First-principles data

According to r2SCAN, K3P6N11 [P4132] has an elastic constant C11 of 133 GPa, an elastic constant C12 of 29.4 GPa and an elastic constant C44 of 60.5 GPa.